Relaxed structures from a DFT study of Ti substituting for Si at the Σ5 (310)[001] symmetric tilt grain boundary in fluorite NiSi2

They can include metastable forms and reference structures, such as a clean host or a free molecule. Learned potentials proposed many of the starting structures, and made any amorphous part.

A periodic cell (56 Ni, 111 Si and 1 Ti atoms), relaxed in r2SCAN with the first 26 atoms held:
168
Lattice="5.3861 8.5162 0 -5.3861 8.5162 0 0 0 24.5604" pbc="T T T"
Ni -2.555 5.174 0.981
Ni 2.831 5.174 0.981
Si -3.897 9 1.099
Si 1.489 9.001 1.099
Si -1.43 9.138 1.162
Si 3.956 9.138 1.162
Ni 0.074 2.162 1.95
Ni 0.074 10.678 1.95
Ni -0.148 6.167 22.592
Ni -0.148 14.683 22.592
Si -3.992 10.443 22.722
Si 1.394 10.443 22.722
Si -1.388 10.543 22.737
Si 3.998 10.544 22.737
Si -1.474 4.523 23.595
Si -1.474 13.039 23.595
Si 1.407 4.787 23.678
Ni -2.56 8.873 23.684
Ni 2.826 8.874 23.684
Si 1.407 13.303 23.678
Ni -4.142 7.049 24.383
Si -1.248 7.027 24.362
Ni 1.244 7.049 24.383
Si 4.138 7.027 24.362
Si 0.133 2.947 24.469
Si 0.133 11.463 24.469
Si -3.948 6.645 2.031
Si 1.437 6.645 2.031
Si -1.289 6.654 2.139
Si 4.094 6.657 2.139
Si -1.291 3.986 2.634
Si 1.475 3.991 2.64
Si -1.29 12.504 2.631
Si 1.474 12.507 2.641
Ni -2.595 8.306 3.022
Ni 2.785 8.306 3.024
Ni 0.092 5.709 3.655
Si -3.966 10.007 3.686
Si -1.233 10.008 3.724
Si 1.416 10.007 3.692
Si 4.148 10.012 3.719
Ni 0.092 14.227 3.652
Ni -2.601 11.711 4.502
Ni 2.779 11.712 4.508
Si -3.967 7.402 4.583
Si -1.233 7.424 4.63
Si 1.417 7.402 4.59
Si 4.151 7.422 4.627
Si -1.262 4.861 5.327
Si 1.443 4.858 5.322
Si -1.259 13.377 5.324
Si 1.438 13.378 5.323
Ni 0.115 0.606 5.427
Ni 0.115 9.121 5.449
Si -1.26 2.3 6.207
Si -3.912 10.817 6.213
Si -1.265 10.819 6.209
Si 1.477 10.817 6.224
Ni -2.615 6.542 6.265
Ni 2.774 6.537 6.267
Ni 0.097 3.996 6.996
Ni 0.092 12.521 7.006
Si -3.95 8.249 7.112
Si -1.25 8.242 7.118
Si 1.447 8.244 7.124
Si 4.144 8.243 7.101
Si -1.249 5.659 7.906
Si 1.422 5.66 7.92
Ni -2.569 9.928 7.928
Ni 2.842 9.924 7.935
Si -1.255 14.182 7.922
Si 1.422 14.188 7.921
Si -1.201 3.128 8.741
Si 1.457 3.13 8.697
Si -1.224 11.644 8.726
Si 1.477 11.646 8.681
Ni 0.062 7.356 8.782
Ni 0.057 15.892 8.776
Ni -2.579 4.786 9.556
Ni 2.79 4.786 9.575
Si 1.449 9.047 9.598
Si -3.955 9.063 9.606
Si -1.273 9.103 9.793
Si 4.106 9.118 9.832
Ni 0.207 10.832 10.313
Ni 0.208 2.339 10.382
Si -3.976 6.462 10.446
Si -1.358 6.542 10.45
Si 4.015 6.566 10.438
Si 1.389 6.453 10.471
Si -1.342 12.243 11.348
Si 1.487 12.508 11.308
Si -1.393 3.741 11.403
Si 1.499 4.021 11.372
Ni -2.775 8.096 11.382
Ni 2.572 8.095 11.42
Ni -1.312 10.005 12.04
Ni 3.968 10.033 12.049
Si -3.833 10.051 12.003
Si 1.392 10.028 12.054
Si -0.111 5.556 12.245
Si -0.096 14.091 12.192
Ni -2.699 11.82 13.204
Ni 2.546 11.894 13.286
Si -3.964 7.964 13.423
Si -1.498 8.07 13.37
Si 3.899 8.053 13.394
Si 1.418 7.902 13.454
Ni -0.14 6.458 14.236
Ni -0.041 14.91 14.224
Si -1.379 10.357 14.299
Si 3.931 10.37 14.291
Si -4.083 10.397 14.385
Si 1.292 10.369 14.407
Ti 1.274 4.557 14.729
Si -1.477 4.538 14.945
Si -1.435 13.06 14.914
Si 1.294 13.071 14.906
Ni 2.595 8.732 15.306
Ni -2.796 8.765 15.3
Ni -0.121 2.788 15.905
Ni -0.063 11.337 15.927
Si -4.134 7.046 16.001
Si 1.242 7.014 15.995
Si 3.984 7.046 15.961
Si -1.451 7.063 15.982
Ni -2.788 5.326 16.785
Ni 2.635 5.335 16.765
Si -4.163 9.617 16.899
Si -1.408 9.64 16.857
Si 1.244 9.61 16.904
Si 3.976 9.625 16.86
Si 1.265 3.663 17.532
Si -1.442 3.648 17.593
Si -1.427 12.175 17.591
Si 1.278 12.163 17.613
Ni -0.104 7.912 17.71
Ni -0.096 16.42 17.719
Si -1.458 6.209 18.487
Si 1.284 6.217 18.482
Ni -2.765 10.495 18.529
Ni 2.624 10.478 18.549
Si -1.457 14.723 18.489
Si 1.273 14.724 18.492
Ni -0.075 4.506 19.253
Ni -0.081 13.017 19.279
Si -4.119 8.778 19.382
Si -1.431 8.781 19.387
Si 1.261 8.771 19.39
Si 3.964 8.775 19.396
Si -1.397 2.833 20.19
Si 1.267 2.847 20.177
Ni -2.804 7.091 20.207
Ni 2.581 7.091 20.212
Si -1.407 11.348 20.19
Si 1.265 11.354 20.196
Si -1.437 5.368 20.958
Si 1.246 5.358 20.987
Si -1.444 13.883 20.968
Si 1.25 13.874 20.994
Ni -0.037 1.136 21.052
Ni -0.048 9.649 21.052
Ni -2.776 12.221 21.836
Ni 2.617 12.222 21.836
Si -1.418 7.946 21.877
Si 3.972 7.948 21.876
Si -4.077 7.911 22.083
Si 1.306 7.911 22.084

A periodic cell (56 Ni, 111 Si and 1 Ti atoms), relaxed in r2SCAN with the first 26 atoms held:
168
Lattice="5.3861 8.5162 0 -5.3861 8.5162 0 0 0 24.5604" pbc="T T T"
Ni -2.555 5.174 0.981
Ni 2.831 5.174 0.981
Si -3.897 9 1.099
Si 1.489 9.001 1.099
Si -1.43 9.138 1.162
Si 3.956 9.138 1.162
Ni 0.074 2.162 1.95
Ni 0.074 10.678 1.95
Ni -0.148 6.167 22.592
Ni -0.148 14.683 22.592
Si -3.992 10.443 22.722
Si 1.394 10.443 22.722
Si -1.388 10.543 22.737
Si 3.998 10.544 22.737
Si -1.474 4.523 23.595
Si -1.474 13.039 23.595
Si 1.407 4.787 23.678
Ni -2.56 8.873 23.684
Ni 2.826 8.874 23.684
Si 1.407 13.303 23.678
Ni -4.142 7.049 24.383
Si -1.248 7.027 24.362
Ni 1.244 7.049 24.383
Si 4.138 7.027 24.362
Si 0.133 2.947 24.469
Si 0.133 11.463 24.469
Si -3.956 6.647 2.03
Si 1.435 6.649 2.033
Si -1.3 6.665 2.141
Si 4.087 6.666 2.143
Si -1.292 3.995 2.632
Si 1.467 4.002 2.64
Si -1.292 12.51 2.633
Si 1.468 12.518 2.64
Ni -2.613 8.316 3.017
Ni 2.779 8.316 3.028
Ni 0.082 5.726 3.656
Si -3.978 10.015 3.697
Si -1.249 10.025 3.711
Si 1.414 10.027 3.69
Si 4.138 10.026 3.723
Ni 0.082 14.237 3.655
Ni -2.611 11.727 4.498
Ni 2.775 11.74 4.506
Si -3.986 7.424 4.583
Si -1.248 7.444 4.623
Si 1.406 7.421 4.593
Si 4.139 7.435 4.637
Si -1.272 4.892 5.335
Si 1.436 4.878 5.32
Si -1.274 13.399 5.331
Si 1.426 13.402 5.337
Ni 0.094 9.151 5.422
Ni 0.095 0.623 5.453
Si -1.272 2.335 6.209
Si 1.458 2.332 6.21
Si -1.279 10.847 6.211
Si 1.45 10.851 6.211
Ni -2.633 6.577 6.267
Ni 2.759 6.557 6.283
Ni 0.096 4.038 7.009
Ni 0.072 12.544 7.012
Si -3.964 8.272 7.133
Si -1.282 8.3 7.088
Si 1.42 8.286 7.097
Si 4.122 8.261 7.13
Si -1.266 5.701 7.905
Si 1.408 5.712 7.947
Ni -2.592 9.978 7.933
Ni 2.799 9.963 7.909
Si 1.413 14.215 7.938
Si -1.279 14.206 7.957
Si -1.246 3.155 8.708
Si 1.445 3.176 8.711
Ni 0.019 7.446 8.748
Si 1.45 11.689 8.705
Si -1.265 11.707 8.751
Ni 0.05 15.89 8.802
Ni -2.582 4.805 9.54
Ni 2.766 4.851 9.645
Si -3.953 9.064 9.598
Si 1.403 9.147 9.575
Si 4.068 9.109 9.772
Si -1.315 9.161 9.809
Ni 0.128 2.305 10.298
Ni 0.15 10.925 10.34
Si -1.391 6.591 10.411
Si 1.363 6.617 10.383
Si -4.053 6.421 10.569
Si -1.229 15.08 10.556
Si 1.472 3.808 11.291
Ni 2.567 8.258 11.34
Si -1.437 3.728 11.374
Ni -2.815 8.116 11.403
Si 1.368 12.676 11.385
Si -1.264 12.324 11.494
Si -0.089 5.54 12.127
Si -4.131 9.935 12.078
Ni -1.237 9.962 12.089
Si 1.263 10.034 12.088
Ni 4.179 9.982 12.131
Ti 2.657 5.709 12.41
Ni 2.544 11.89 13.235
Si 3.928 7.979 13.332
Ni -2.808 11.757 13.285
Si -3.968 7.774 13.402
Si 1.479 7.941 13.45
Si -1.443 7.984 13.35
Ni 0.036 6.312 14.186
Si -1.41 10.309 14.315
Si 3.952 10.405 14.302
Ni -0.148 14.848 14.256
Si -4.079 10.288 14.417
Si 1.313 10.406 14.428
Si -1.434 4.498 14.897
Si 1.348 4.471 14.925
Si -1.454 13.017 14.88
Si 1.254 13.045 14.855
Ni -2.767 8.626 15.275
Ni 2.629 8.761 15.303
Ni -0.048 2.769 15.922
Si -1.363 6.963 15.932
Ni -0.102 11.292 15.934
Si -4.173 6.97 15.984
Si 1.287 7.019 15.992
Si 3.975 7.036 15.995
Ni -2.766 5.283 16.745
Ni 2.625 5.291 16.78
Si -1.412 9.582 16.848
Si -4.114 9.559 16.893
Si 1.246 9.596 16.91
Si 4.001 9.608 16.876
Si -1.421 3.621 17.581
Si 1.289 3.62 17.605
Si -1.421 12.145 17.61
Si 1.274 12.142 17.586
Ni -0.09 7.876 17.696
Ni -0.085 16.412 17.739
Si -1.456 6.183 18.476
Si 1.284 6.185 18.484
Ni -2.75 10.456 18.539
Ni 2.631 10.466 18.547
Si -1.449 14.707 18.487
Si 1.296 14.706 18.475
Ni -0.081 4.482 19.265
Ni -0.065 13.009 19.273
Si -4.114 8.76 19.401
Si -1.411 8.752 19.385
Si 1.267 8.755 19.381
Si 3.969 8.764 19.407
Si -1.401 2.819 20.197
Si 1.272 2.823 20.186
Ni -2.792 7.073 20.204
Ni 2.585 7.072 20.203
Si -1.394 11.336 20.188
Si 1.275 11.347 20.194
Si 1.246 5.349 20.989
Si -1.434 5.356 20.964
Ni -0.037 9.639 21.048
Si -1.432 13.873 20.964
Si 1.252 13.868 20.994
Ni -0.038 1.127 21.063
Ni -2.771 12.216 21.83
Ni 2.615 12.218 21.84
Si -1.415 7.943 21.876
Si 3.967 7.941 21.877
Si -4.073 7.904 22.081
Si 1.31 7.906 22.083

A periodic cell (56 Ni, 111 Si and 1 Ti atoms), relaxed in r2SCAN with the first 26 atoms held:
168
Lattice="5.3861 8.5162 0 -5.3861 8.5162 0 0 0 24.5604" pbc="T T T"
Ni -2.555 5.174 0.981
Ni 2.831 5.174 0.981
Si -3.897 9 1.099
Si 1.489 9.001 1.099
Si -1.43 9.138 1.162
Si 3.956 9.138 1.162
Ni 0.074 2.162 1.95
Ni 0.074 10.678 1.95
Ni -0.148 6.167 22.592
Ni -0.148 14.683 22.592
Si -3.992 10.443 22.722
Si 1.394 10.443 22.722
Si -1.388 10.543 22.737
Si 3.998 10.544 22.737
Si -1.474 4.523 23.595
Si -1.474 13.039 23.595
Si 1.407 4.787 23.678
Ni -2.56 8.873 23.684
Ni 2.826 8.874 23.684
Si 1.407 13.303 23.678
Ni -4.142 7.049 24.383
Si -1.248 7.027 24.362
Ni 1.244 7.049 24.383
Si 4.138 7.027 24.362
Si 0.133 2.947 24.469
Si 0.133 11.463 24.469
Si -3.953 6.645 2.03
Si 1.437 6.647 2.025
Si -1.298 6.665 2.137
Si 4.096 6.655 2.137
Si -1.292 3.989 2.629
Si 1.475 3.997 2.634
Si -1.29 12.505 2.629
Si 1.467 12.509 2.635
Ni -2.608 8.313 3.023
Ni 2.789 8.304 3.01
Ni 0.089 5.718 3.637
Ni 0.086 14.227 3.649
Si -3.97 10.017 3.695
Si -1.238 10.014 3.713
Si 1.418 10.002 3.678
Si 4.14 10.013 3.712
Ni -2.598 11.724 4.488
Ni 2.769 11.711 4.483
Si -3.983 7.409 4.582
Si -1.24 7.425 4.622
Si 1.421 7.406 4.574
Si 4.149 7.43 4.622
Si -1.278 4.871 5.304
Si 1.439 4.877 5.31
Si -1.266 13.388 5.332
Si 1.438 13.379 5.312
Ni 0.098 0.616 5.42
Ni 0.117 9.116 5.418
Si -1.286 2.312 6.2
Si -3.915 10.826 6.191
Si -1.253 10.823 6.196
Si 1.462 10.822 6.201
Ni -2.629 6.548 6.25
Ni 2.777 6.565 6.261
Ni 0.063 4.03 6.969
Ni 0.101 12.528 6.99
Si -1.244 8.24 7.098
Si -3.949 8.264 7.108
Si 1.428 8.252 7.119
Si 4.138 8.276 7.11
Si -1.272 5.684 7.913
Si 1.421 5.696 7.915
Ni -2.534 9.912 7.911
Ni 2.793 9.941 7.929
Si -1.237 14.209 7.914
Si 1.407 14.211 7.913
Ti 1.453 3.144 8.734
Si -1.252 3.158 8.724
Si -1.222 11.677 8.718
Si 1.446 11.668 8.69
Ni 0.054 7.377 8.784
Ni 0.062 15.924 8.779
Ni -2.621 4.816 9.566
Ni 2.835 4.858 9.587
Si -3.951 9.095 9.605
Si 1.417 9.078 9.608
Si -1.283 9.112 9.817
Si 4.055 9.104 9.824
Ni 0.169 10.867 10.329
Ni 0.094 2.31 10.372
Si -3.987 6.499 10.46
Si 1.405 6.487 10.464
Si -1.381 6.578 10.452
Si 4.024 6.61 10.463
Si 1.487 3.98 11.316
Si 1.474 12.523 11.331
Si -1.431 3.728 11.43
Ni -2.814 8.161 11.42
Ni 2.557 8.15 11.429
Si -1.379 12.248 11.423
Si -4.183 9.974 12.123
Ni -1.212 9.976 12.118
Si 1.305 10.022 12.084
Ni 4.091 9.983 12.146
Si -0.113 5.549 12.196
Si -0.109 14.101 12.211
Ni -2.822 11.848 13.261
Ni 2.546 11.868 13.295
Si 1.418 7.888 13.448
Si -1.478 8.027 13.393
Si 3.889 8.024 13.401
Si -3.946 7.882 13.463
Ni -0.071 6.339 14.24
Si -1.431 10.38 14.321
Si 3.941 10.389 14.34
Ni -0.071 14.872 14.253
Si -4.073 10.37 14.446
Si 1.275 10.364 14.427
Si -1.469 4.514 14.931
Si 1.297 4.517 14.919
Si -1.468 13.032 14.926
Si 1.284 13.038 14.935
Ni -2.767 8.715 15.319
Ni 2.592 8.718 15.313
Ni -0.082 2.789 15.947
Si -4.136 7.015 16.011
Si -1.408 7.008 15.978
Si 1.243 7.006 16.006
Si 3.968 7.019 15.981
Ni -0.091 11.311 15.95
Ni -2.774 5.307 16.792
Ni 2.611 5.307 16.789
Si -4.14 9.593 16.918
Si -1.404 9.614 16.881
Si 1.237 9.598 16.917
Si 3.976 9.612 16.873
Si -1.432 3.64 17.61
Si 1.274 3.637 17.612
Si -1.436 12.158 17.613
Si 1.273 12.154 17.611
Ni -0.099 7.89 17.723
Ni -0.101 16.412 17.722
Si -1.458 6.196 18.499
Si 1.277 6.197 18.493
Si -1.458 14.712 18.496
Si 1.276 14.716 18.494
Ni -2.761 10.472 18.555
Ni 2.624 10.473 18.552
Ni -0.081 4.497 19.281
Ni -0.081 13.013 19.28
Si -4.123 8.765 19.395
Si -1.424 8.765 19.401
Si 1.264 8.764 19.394
Si 3.961 8.768 19.402
Si -1.401 2.824 20.2
Si 1.266 2.835 20.198
Ni -2.806 7.082 20.211
Ni 2.582 7.081 20.209
Si -1.4 11.342 20.2
Si 1.266 11.352 20.198
Si -1.443 5.364 20.971
Si 1.249 5.354 20.997
Si -1.442 13.879 20.971
Si 1.248 13.87 20.998
Ni -0.041 1.128 21.058
Ni -0.041 9.643 21.056
Ni -2.773 12.219 21.84
Ni 2.613 12.219 21.84
Si -1.418 7.943 21.879
Si 3.969 7.944 21.879
Si -4.078 7.908 22.088
Si 1.308 7.908 22.086

A slab (56 Ni, 111 Si and 1 Ti atoms), relaxed in r2SCAN with the first 26 atoms held:
168
Lattice="5.3861 8.5162 0 -5.3861 8.5162 0 0 0 37.64" pbc="T T F"
Ni -0.23 6.217 18.13
Ni -0.23 14.733 18.13
Si -4.056 10.479 18.212
Si 1.33 10.479 18.212
Si -1.439 10.577 18.234
Si 3.947 10.577 18.234
Si -1.525 4.531 19.101
Si -1.525 13.046 19.101
Si 1.354 4.805 19.171
Ni -2.628 8.946 19.198
Ni 2.758 8.946 19.198
Si 1.354 13.321 19.171
Ni -4.043 7.02 19.839
Si -1.496 6.996 19.829
Ni 1.343 7.019 19.839
Si 3.89 6.996 19.829
Si 0.082 2.97 19.974
Si 0.082 11.487 19.974
Ni -2.606 5.163 21.07
Ni 2.78 5.162 21.07
Si -3.947 8.991 21.174
Si 1.439 8.991 21.174
Si -1.452 9.127 21.224
Si 3.934 9.127 21.224
Ni 0.034 2.175 22.011
Ni 0.034 10.691 22.011
Si -2.755 4.425 6.707
Si 2.089 3.951 6.845
Si 1.388 10.91 7.098
Si 3.717 10.671 7.239
Si -1.115 11.772 7.619
Si 0.734 13.357 8.048
Ni -0.166 9.663 8.145
Ni -0.273 0.76 8.326
Si 1.916 5.762 8.291
Ti -0.022 3.658 8.494
Si 3.653 7.608 8.897
Si -3.995 7.81 8.91
Si -1.559 7.907 8.858
Si 1.15 7.99 8.904
Ni 2.528 11.975 8.972
Ni -2.817 12.134 9.187
Ni -0.075 6.216 9.731
Si -4.135 10.282 9.682
Si 3.837 10.322 9.827
Si -1.465 10.437 9.819
Si 1.172 10.411 9.843
Ni -0.032 14.68 9.811
Si -1.515 4.555 10.492
Si 1.232 12.948 10.586
Si 1.234 4.569 10.696
Ni 2.499 8.693 10.722
Si -1.427 13.024 10.678
Ni -2.766 8.794 10.769
Ni -0.152 2.806 11.422
Si 3.937 7.025 11.421
Si -4.153 7.088 11.442
Si -1.432 7.061 11.402
Si 1.165 7.027 11.497
Ni -0.091 11.284 11.567
Ni -2.803 5.375 12.273
Si 3.901 9.623 12.308
Si -4.176 9.651 12.321
Ni 2.577 5.398 12.397
Si -1.463 9.635 12.391
Si 1.214 9.586 12.386
Si -1.474 3.667 13.099
Si 1.21 3.66 13.124
Ni -0.161 7.899 13.201
Si -1.476 12.181 13.16
Si 1.261 12.196 13.165
Ni -0.144 16.459 13.15
Si -1.51 6.229 14.013
Si 1.216 6.249 14.049
Si 3.9 6.274 14.045
Ni -2.835 10.51 14.047
Ni 2.595 10.493 14.03
Si 1.224 14.77 13.976
Ni -0.14 4.517 14.791
Ni -0.115 13.065 14.801
Si -4.186 8.806 14.861
Si -1.486 8.799 14.883
Si 1.21 8.8 14.872
Si 3.927 8.797 14.883
Si -1.452 2.844 15.701
Si 1.208 2.857 15.71
Ni -2.871 7.126 15.713
Ni 2.529 7.144 15.746
Si -1.458 11.384 15.696
Si 1.222 11.378 15.691
Si -1.502 5.403 16.478
Si 1.18 5.402 16.518
Ni -0.101 9.675 16.537
Si -1.493 13.925 16.486
Si 1.186 13.922 16.529
Ni -0.093 1.142 16.558
Ni -2.83 12.259 17.335
Ni 2.558 12.251 17.333
Si -1.476 7.993 17.384
Si 3.914 7.996 17.401
Si -4.136 7.934 17.599
Si 1.25 7.944 17.606
Si -4.003 6.657 22.082
Si 1.383 6.656 22.082
Si -1.303 6.675 22.176
Si 4.083 6.675 22.176
Si -1.335 3.992 22.71
Si 1.429 3.997 22.71
Si -1.335 12.508 22.71
Si 1.429 12.513 22.71
Ni -2.646 8.307 23.073
Ni 2.74 8.307 23.074
Ni 0.049 5.703 23.704
Si -4.003 10.021 23.746
Si 1.383 10.02 23.745
Ni 0.05 14.219 23.704
Si -1.296 10.025 23.768
Si 4.09 10.025 23.768
Si -4.014 7.4 24.64
Si 1.372 7.4 24.641
Ni -2.652 11.72 24.56
Ni 2.735 11.72 24.56
Si -1.279 7.413 24.668
Si 4.107 7.413 24.668
Ni 0.054 0.623 25.442
Si 1.382 4.85 25.398
Si -1.29 4.852 25.393
Ni 0.054 9.139 25.442
Si -1.29 13.368 25.392
Si 1.382 13.366 25.397
Si -1.314 2.314 26.28
Si 1.407 2.314 26.28
Ni -2.649 6.516 26.289
Ni 2.736 6.516 26.29
Si -1.314 10.83 26.279
Si 1.407 10.831 26.28
Ni 0.044 3.989 27.087
Si -3.963 8.265 27.103
Si -1.329 8.265 27.104
Si 1.423 8.265 27.103
Si 4.057 8.265 27.103
Ni 0.044 12.505 27.086
Ni -2.643 9.941 27.924
Ni 2.743 9.941 27.924
Si -1.294 5.669 27.983
Si 1.382 5.669 27.982
Si -1.293 14.185 27.983
Si 1.383 14.185 27.982
Ni 0.044 7.41 28.638
Ni 0.044 15.926 28.637
Si -1.334 3.155 28.884
Si 1.425 3.152 28.878
Si -1.334 11.671 28.884
Si 1.425 11.668 28.878
Ni -2.65 4.889 29.619
Ni 2.737 4.889 29.619
Si -3.997 9.032 29.714
Si -1.296 9.034 29.72
Si 1.389 9.032 29.714
Si 4.09 9.034 29.72
Ni 0.048 2.181 30.316
Ni 0.048 10.697 30.315
Si -1.157 6.487 30.468
Si 1.246 6.485 30.469
Si -1.157 15.003 30.467
Si 1.246 15.001 30.468
Ni -2.649 7.996 31.139
Ni 2.737 7.996 31.139

A slab (56 Ni and 112 Si atoms), relaxed in r2SCAN with the first 26 atoms held:
168
Lattice="5.3861 8.5162 0 -5.3861 8.5162 0 0 0 37.64" pbc="T T F"
Ni -0.23 6.217 18.13
Ni -0.23 14.733 18.13
Si -4.056 10.479 18.212
Si 1.33 10.479 18.212
Si -1.439 10.577 18.234
Si 3.947 10.577 18.234
Si -1.525 4.531 19.101
Si -1.525 13.046 19.101
Si 1.354 4.805 19.171
Ni -2.628 8.946 19.198
Ni 2.758 8.946 19.198
Si 1.354 13.321 19.171
Ni -4.043 7.02 19.839
Si -1.496 6.996 19.829
Ni 1.343 7.019 19.839
Si 3.89 6.996 19.829
Si 0.082 2.97 19.974
Si 0.082 11.487 19.974
Ni -2.606 5.163 21.07
Ni 2.78 5.162 21.07
Si -3.947 8.991 21.174
Si 1.439 8.991 21.174
Si -1.452 9.127 21.224
Si 3.934 9.127 21.224
Ni 0.034 2.175 22.011
Ni 0.034 10.691 22.011
Si 2.598 4.479 6.639
Si 2.541 12.656 6.554
Si -1.63 10.993 7.314
Si 0.765 11.474 7.489
Si -0.957 3.059 7.565
Si -0.968 13.422 8.012
Si 0.708 4.726 8.102
Ni -0.182 9.498 8.199
Si 1.434 14.032 8.164
Ni -0.158 0.99 8.254
Si -4.005 7.909 8.778
Si -1.541 7.827 8.943
Si 1.323 7.869 8.855
Si 3.765 7.887 8.874
Ni -2.769 12.085 9.018
Ni 2.519 12.152 9.029
Ni -0.068 6.191 9.74
Si -4.151 10.412 9.753
Si -1.503 10.357 9.833
Si 1.192 10.401 9.768
Si 3.882 10.435 9.774
Ni -0.17 14.714 9.78
Si -1.453 4.515 10.572
Si 1.223 4.469 10.595
Si -1.46 12.999 10.624
Si 1.204 13.016 10.65
Ni -2.834 8.705 10.741
Ni 2.54 8.806 10.75
Si -1.435 7.014 11.424
Si 1.194 7.067 11.429
Si 3.897 7.083 11.42
Ni -0.117 2.778 11.504
Si -4.207 7.044 11.459
Ni -0.141 11.284 11.514
Ni -2.822 5.373 12.339
Ni 2.558 5.381 12.315
Si -4.182 9.598 12.341
Si 3.911 9.635 12.349
Si -1.487 9.6 12.351
Si 1.205 9.618 12.38
Si -1.477 3.664 13.134
Si 1.228 3.664 13.147
Si -1.493 12.182 13.148
Ni -0.146 7.907 13.18
Si 1.23 12.172 13.151
Ni -0.164 16.423 13.176
Si -1.509 6.243 14.024
Si 1.219 6.242 14.009
Si 3.876 6.242 14.017
Ni -2.821 10.492 14.035
Si 1.218 14.764 14.015
Ni 2.577 10.5 14.054
Ni -0.131 4.533 14.803
Ni -0.136 13.048 14.8
Si -4.191 8.796 14.858
Si -1.47 8.794 14.882
Si 1.204 8.796 14.865
Si 3.914 8.794 14.883
Si -1.453 2.856 15.7
Si 1.21 2.857 15.698
Ni -2.866 7.138 15.731
Ni 2.523 7.13 15.727
Si -1.458 11.365 15.696
Si 1.212 11.379 15.704
Ni -0.096 1.148 16.547
Si -1.501 5.41 16.483
Si 1.182 5.404 16.52
Ni -0.095 9.667 16.546
Si -1.499 13.922 16.484
Si 1.18 13.921 16.519
Ni -2.83 12.252 17.33
Ni 2.556 12.258 17.334
Si -1.476 7.994 17.391
Si 3.911 7.994 17.39
Si -4.136 7.94 17.602
Si 1.249 7.939 17.6
Si -4.003 6.656 22.082
Si 1.383 6.656 22.082
Si -1.302 6.674 22.176
Si 4.084 6.673 22.176
Si -1.336 3.991 22.71
Si 1.429 3.996 22.71
Si -1.335 12.507 22.71
Si 1.429 12.512 22.71
Ni -2.645 8.306 23.073
Ni 2.741 8.305 23.074
Ni 0.05 5.702 23.704
Si -4.003 10.02 23.746
Si 1.383 10.02 23.745
Ni 0.05 14.218 23.704
Si -1.296 10.024 23.768
Si 4.091 10.023 23.768
Si -4.013 7.399 24.64
Si 1.373 7.398 24.64
Ni -2.651 11.719 24.561
Ni 2.735 11.718 24.56
Si -1.278 7.412 24.668
Si 4.108 7.412 24.668
Ni 0.055 0.622 25.442
Si 1.382 4.848 25.398
Si -1.29 4.85 25.392
Ni 0.054 9.137 25.442
Si -1.289 13.367 25.393
Si 1.382 13.364 25.398
Si -1.313 2.312 26.279
Si 1.408 2.313 26.28
Ni -2.649 6.514 26.29
Ni 2.737 6.514 26.29
Si -1.313 10.828 26.279
Si 1.408 10.829 26.279
Ni 0.044 3.987 27.087
Si -3.962 8.263 27.103
Si -1.328 8.263 27.103
Si 1.424 8.263 27.103
Si 4.058 8.264 27.103
Ni 0.044 12.503 27.087
Ni -2.642 9.939 27.924
Ni 2.744 9.939 27.924
Si -1.293 5.667 27.983
Si 1.383 5.667 27.982
Si -1.293 14.183 27.982
Si 1.383 14.183 27.982
Ni 0.045 7.408 28.638
Ni 0.045 15.924 28.638
Si -1.333 3.153 28.884
Si 1.426 3.151 28.878
Si -1.333 11.669 28.884
Si 1.426 11.667 28.878
Ni -2.649 4.888 29.619
Ni 2.737 4.888 29.619
Si -3.996 9.03 29.714
Si -1.295 9.032 29.72
Si 1.39 9.031 29.714
Si 4.091 9.032 29.72
Ni 0.049 2.179 30.316
Ni 0.049 10.695 30.316
Si -1.156 6.485 30.468
Si 1.247 6.483 30.468
Si -1.156 15.002 30.468
Si 1.247 14.999 30.469
Ni -2.648 7.994 31.139
Ni 2.738 7.995 31.139
